DFT results

Q: What does PBEsol ΔSCF on r²SCAN+rVV10 geometries give for a surface O atom (bonded to 2 Al, and to Ga of the adsorbate; level with the adsorbate-free surface's top heavy atom; one of 2 alike) beside the adsorbed product of the step O-H* + O-GaEt2* → (O)2GaEt* + C2H6 (earlier: GaEt3 binds at O-H and loses Et as C2H6) on hydroxyl-terminated α-Al2O3(0001) at a bridging OH coverage of 15.3 nm⁻² (adsorbate coverage of 0.73 per nm²) (remark: its lab check passed, but had no case like this; the product may have lower forms)?
A: The core-level O 1s binding energy (from the vacuum level of the adsorbate-free surface, calibrated to one measured line) is 533.96 eV and the core-level O 1s binding-energy shift (relative to the substrate's own line) is -0.38 eV.

Q: What does r²SCAN ΔSCF give for an O atom (bonded to 2 Zr at 1.99 to 2.18 Å and 1 La at 2.19 Å; bonded to the added La; 2.6 Å into the monoclinic ZrO2(010) from the electrode's outer plane) at La on Ti's site (0.6 Å outside the electrode's outer plane) in a stack of TiN(001)/m-ZrO2(010)/TiN(001) stack with 5.5 extra O atoms per nm² (remark: atoms' shifts narrowly missed their lab check; one small model of the interface; the oxide's binding energies are probably too high)?
A: The core-level O 1s binding energy (from the Fermi level, calibrated to one measured line) is 529.81 eV.

Q: What does HSE06 ΔSCF on r²SCAN+rVV10 geometries give for an O atom (in C12H10Co2O6; bonded to C, and to Zr of the surface; O-C 1.24 Å, O-surface Zr 2.22 Å) of reacted dicobalt hexacarbonyl tert-butylacetylene (rearranged) on pristine (-111) facet of m-ZrO2 (adsorbate coverage of 0.75 per nm²) (remark: its lab check passed, but had no case like this; other products may be lower)?
A: The core-level O 1s binding energy (from the vacuum level of the adsorbate-free surface, calibrated to one measured line) is 536.68 eV and the core-level O 1s binding-energy shift (relative to the substrate's own line) is 1.51 eV.

Q: What does PBEsol ΔSCF on r²SCAN geometries give for an O atom (bonded to 3 Zr at 2.02 to 2.52 Å; 4.4 Å into the amorphous ZrO2 from the electrode's outer plane) in a stack of amorphous ZrO2 between Pt(111) electrodes (remark: atoms' shifts narrowly missed their lab check; one small model of the interface; the oxide's binding energies are probably too high)?
A: The core-level O 1s binding energy (from the Fermi level, calibrated to one measured line) is 529.06 eV.

Task: estimate the HSE06 ΔSCF on r²SCAN+rVV10 geometries result for an O atom (in a molecule with no bond to the surface; bonded to C; accepting 2 H bonds from O) of intact adsorbed HCHO on SiO2 (amorphous, 4.1 surface OH per nm²) (adsorbate coverage of 0.69 per nm²) (remark: its lab check passed, but had no case like this; one small patch, and a learned potential made the glass; the surface is metastable, as it has a lower form; at best metastable, as a reacted form is lower; less sure, as electrons probably drifted into a level that the hole pulls down).
Answer: core-level O 1s binding energy (from the vacuum level of the adsorbate-free surface, calibrated to one measured line) 539.69 eV and core-level O 1s binding-energy shift (relative to the substrate's own line) 1.52 eV

Q: What does PBEsol ΔSCF on r²SCAN+rVV10 geometries give for a surface O atom (bonded to Hf, and to Sn of the adsorbate; accepting an H bond from O; level with the adsorbate-free surface's top heavy atom) beside the adsorbed product of the step O-Sn(NMe2)3* + H2O → O-Sn(NMe2)2(OH)* + HNMe2 (earlier: Sn(NMe2)4 binds at O-H and loses NMe2 as HNMe2) on HfO2(-111) (monoclinic, hydroxylated, 2.3 terminal OH nm⁻² + 2.3 bridging OH nm⁻²) (adsorbate coverage of 0.76 per nm²) (remark: its lab check passed, but had no case like this; the product may have lower forms)?
A: The core-level O 1s binding energy (from the vacuum level of the adsorbate-free surface, calibrated to one measured line) is 535.05 eV and the core-level O 1s binding-energy shift (relative to the substrate's own line) is -0.30 eV.

Q: What does HSE06 ΔSCF on r²SCAN+rVV10 geometries give for a surface O atom (bonded to 3 La, and to B of the adsorbate; 0.1 Å above the adsorbate-free surface's top heavy atom) beside reacted B2H6 (rearranged) on clean h-La2O3(0001) surface (adsorbate coverage of 0.83 per nm²) (remark: its lab check passed, but had no case like this; other products may be lower; a little less sure, as it converged slowly)?
A: The core-level O 1s binding energy (from the vacuum level of the adsorbate-free surface, calibrated to one measured line) is 534.91 eV.

Task: estimate the r²SCAN ΔSCF on r²SCAN+rVV10 geometries result for a surface O atom (bonded to O and 2 Ti; 1.3 Å below the adsorbate-free surface's top heavy atom) beside reacted F2 (split into 2 × F (on Ti)) on hydroxylated anatase TiO2 (001) facet with 4.7 singly coordinated OH groups per nm² (adsorbate coverage of 0.78 per nm²) (remark: its lab check passed, but had no case like this; the real surface's full reconstruction is left out; other products may be lower; less sure, as electrons probably drifted into a level that the hole pulls down).
Answer: core-level O 1s binding energy (from the vacuum level of the adsorbate-free surface, calibrated to one measured line) 538.47 eV, core-level O 1s binding-energy shift (relative to the substrate's own line) 2.81 eV and final-state (screening) part of the O 1s shift (relative to the substrate's own line) 0.45 eV

Task: estimate the HSE06 ΔSCF on r²SCAN+rVV10 geometries result for a surface O atom (bonded to H and Ga, and to Ti of the adsorbate; donating an H bond to O; 1.4 Å below the adsorbate-free surface's top heavy atom) beside the adsorbed product of the step O-Ti(OiPr)3* + H2O → O-Ti(OH)(OiPr)2* + iPrOH (earlier: Ti(OiPr)4 binds at O-H and loses OiPr as iPrOH) on InGaZnO4 (amorphous, 6.9 surface OH per nm²) (adsorbate coverage of 0.86 per nm²) (remark: its lab check passed, but had no case like this; one small patch, and a learned potential made the glass; the surface is metastable, as it has a lower form; the product may have lower forms).
Answer: core-level O 1s binding energy (from the vacuum level of the adsorbate-free surface, calibrated to one measured line) 536.22 eV and core-level O 1s binding-energy shift (relative to the substrate's own line) 1.68 eV

Task: estimate the RPBE ΔSCF on r²SCAN+rVV10 geometries result for an O atom (bonded to C and Si, and to Al of the surface) of intact adsorbed Si(OEt)4 on bare Al(111) (coverage 0.91 per nm²) (remark: its lab check passed, but had no case like this).
Answer: core-level O 1s binding energy (from the Fermi level, calibrated to one measured line) 533.46 eV

Q: What does HSE06 ΔSCF on r²SCAN+rVV10 geometries give for a surface O atom (bonded to 3 Zn, and to Al of the adsorbate; 0.2 Å below the adsorbate-free surface's top heavy atom) beside the adsorbed product of the step AlMe2* → AlMe* + Me* (earlier: AlMe3 monomer dissociates at its bond to Me) on bare wurtzite ZnO(10-10) (coverage 0.75 per nm²) (remark: its lab check passed, but had no case like this; the product may have lower forms)?
A: The core-level O 1s binding energy (from the vacuum level of the adsorbate-free surface, calibrated to one measured line) is 535.11 eV and the core-level O 1s binding-energy shift (relative to the substrate's own line) is -0.26 eV.

Q: What does PBEsol ΔSCF on r²SCAN+rVV10 geometries give for an O atom (bonded to H and C) of intact adsorbed HCOOH on pristine copper (100) substrate (adsorbate coverage of 0.99 per nm²)?
A: The core-level O 1s binding energy (from the Fermi level, calibrated to one measured line) is 533.64 eV.

Task: estimate the PBEsol ΔSCF on r²SCAN geometries result for an added O atom (bonded to 4 Ti at 1.90 to 2.01 Å; 2.6 Å into the electrode from the electrode's outer plane that the polarization points towards) at interstitial O (2.6 Å into the electrode from the electrode's outer plane that the polarization points towards) in a stack of Hf0.5Zr0.5O2 (orthorhombic) between TiN(111) contacts (remark: atoms' shifts narrowly missed their lab check; one small model of the interface; a lower structure may be missing; the stack's own moments are left out).
Answer: core-level O 1s binding energy (from the Fermi level, calibrated to one measured line) 530.54 eV

Task: estimate the r²SCAN ΔSCF on r²SCAN+rVV10 geometries result for a surface O atom (bonded to H and 3 Mg, and to Zn of the adsorbate; donating an H bond to O; 0.2 Å above the adsorbate-free surface's top heavy atom) beside intact adsorbed ZnEt2 on hydroxylated MgO(111), with 13.1 bridging OH per nm² (coverage 1.09 per nm²) (remark: its lab check passed, but had no case like this).
Answer: core-level O 1s binding energy (from the vacuum level of the adsorbate-free surface, calibrated to one measured line) 534.27 eV, core-level O 1s binding-energy shift (relative to the substrate's own line) 2.04 eV, initial-state part of the O 1s shift (relative to the substrate's own line) 1.77 eV and final-state (screening) part of the O 1s shift (relative to the substrate's own line) 0.27 eV

Task: estimate the PBEsol ΔSCF on r²SCAN+rVV10 geometries result for a surface O atom (bonded to 3 W, and to Ti of the adsorbate; 0.1 Å above the adsorbate-free surface's top heavy atom; one of 2 alike) beside the adsorbed product of the step Ti(NMe2)4 → Ti(NMe2)3* + NMe2* on W(110) surface with a 1/2 ML (2×1) oxygen overlayer in threefold sites (adsorbate coverage of 0.88 per nm²) (remark: its lab check passed, but had no case like this; the product may have lower forms).
Answer: core-level O 1s binding energy (from the Fermi level, calibrated to one measured line) 531.30 eV

Task: estimate the r²SCAN ΔSCF on r²SCAN+rVV10 geometries result for an O atom (bonded to W, and to Ru of the surface) of intact adsorbed WOCl4 on (0001) face of ruthenium with 25% of its hcp hollows filled by oxygen in a 2×2 superstructure (adsorbate coverage of 0.99 per nm²) (remark: its lab check passed, but had no case like this; at best metastable, as a reacted form is lower).
Answer: core-level O 1s binding energy (from the Fermi level, calibrated to one measured line) 530.46 eV

Task: estimate the RPBE ΔSCF on r²SCAN+rVV10 geometries result for an O atom (in C4MoO4; bonded to C, and to 3 Ti of the surface; one of 3 alike) of reacted Mo(CO)6 (split into C4MoO4 (on Ti), C (on Ti), O (on Ti) and CO (on Ti)) on bare Ti(0001) (coverage 0.84 per nm²) (remark: its lab check passed, but had no case like this; other products may be lower).
Answer: core-level O 1s binding energy (from the Fermi level, calibrated to one measured line) 532.09 eV

Task: estimate the r²SCAN ΔSCF result for an O atom (bonded to 1 Si at 1.68 Å and 2 Hf at 2.06 to 2.17 Å; bonded to the added Si; 3.9 Å into the monoclinic HfO2(010) from the electrode's outer plane) at Si on Hf's site (3.2 Å into the monoclinic HfO2(010) from the electrode's outer plane) in a stack of monoclinic HfO2(010) between Pt(111) electrodes (remark: atoms' shifts narrowly missed their lab check; one small model of the interface; atoms move off their sites; the oxide's binding energies are probably too high).
Answer: core-level O 1s binding energy (from the Fermi level, calibrated to one measured line) 530.85 eV

Task: estimate the HSE06 ΔSCF on r²SCAN+rVV10 geometries result for an O atom (in ClOS; bonded to S, and to Si of the surface) of reacted SOCl2 (split into ClOS (on Si) and Cl (on Si)) on H-capped Si(111) with H bonded 1:1 to the top-layer Si atoms (adsorbate coverage of 0.87 per nm²) (remark: its lab check passed, but had no case like this; other products may be lower).
Answer: core-level O 1s binding energy (from the vacuum level of the adsorbate-free surface, calibrated to one measured line) 536.68 eV

Task: estimate the r²SCAN ΔSCF on r²SCAN+rVV10 geometries result for a surface O atom (bonded to H, and to Si of the adsorbate; accepting an H bond from N, donating an H bond to O; 0.9 Å above the adsorbate-free surface's top heavy atom) beside reacted SiMe3Cl (split into C3H10OSi (with OH from the slab, with no bond to the surface) and Cl (on Ga)) on GaN(10-10) surface with every topmost Ga capped by one OH and every topmost N by one H (adsorbate coverage of 1.01 per nm²) (remark: its lab check passed, but had no case like this; other products may be lower).
Answer: core-level O 1s binding energy (from the vacuum level of the adsorbate-free surface, calibrated to one measured line) 536.15 eV

Q: What does LAK ΔSCF on r²SCAN geometries give for an O atom (bonded to 1 Si at 1.62 Å, 1 Al at 1.82 Å and 1 Ti at 2.23 Å; bonded to the added Al; 2.2 Å into the amorphous SiO2 from the electrode's outer plane) at Al on N's site (2.0 Å into the amorphous SiO2 from the electrode's outer plane) in a stack of amorphous SiO2 between TiN(001) electrodes with 1.7 more O per nm² (remark: atoms' shifts narrowly missed their lab check; one small model of the interface; atoms move off their sites; the oxide's binding energies are probably too high)?
A: The core-level O 1s binding energy (from the Fermi level, calibrated to one measured line) is 532.07 eV.

Q: What does r²SCAN ΔSCF on r²SCAN+rVV10 geometries give for a surface O atom (bonded to N of the adsorbate; 2.6 Å above the adsorbate-free surface's top heavy atom) beside reacted NF3 (split into NO (with O from the slab, with no bond to the surface) and 3 × F (on Cu)) on pristine Cu2O(111) (adsorbate coverage of 0.81 per nm²) (remark: its lab check passed, but had no case like this; another termination may be more stable; the surface is metastable, as it has a lower form; includes a rearrangement of the slab; other products may be lower; less sure, as electrons probably drifted into a level that the hole pulls down; functionals disagree widely)?
A: The core-level O 1s binding energy (from the vacuum level of the adsorbate-free surface, calibrated to one measured line) is 539.84 eV, the core-level O 1s binding-energy shift (relative to the substrate's own line) is 4.11 eV and the final-state (screening) part of the O 1s shift (relative to the substrate's own line) is -0.79 eV.

Task: estimate the HSE06 ΔSCF on r²SCAN+rVV10 geometries result for an O atom (bonded to Mo) of intact adsorbed MoO2Cl2 on bare (010) face of beta-Ga2O3 (adsorbate coverage of 0.73 per nm²) (remark: its lab check passed, but had no case like this; the surface is metastable, as it has a lower form; at best metastable, as a reacted form is lower; less sure, as electrons probably drifted into a level that the hole pulls down).
Answer: core-level O 1s binding energy (from the vacuum level of the adsorbate-free surface, calibrated to one measured line) 537.09 eV and core-level O 1s binding-energy shift (relative to the substrate's own line) 0.80 eV

Task: estimate the RPBE ΔSCF on r²SCAN+rVV10 geometries result for an O atom (bonded to C and Si; one of 2 alike) of intact adsorbed Si(OEt)4 on clean (001)-oriented C54 TiSi2 surface (adsorbate coverage of 0.64 per nm²) (remark: its lab check passed, but had no case like this; the thin slab distorts; the surface is metastable, as it has a lower form).
Answer: core-level O 1s binding energy (from the Fermi level, calibrated to one measured line) 531.97 eV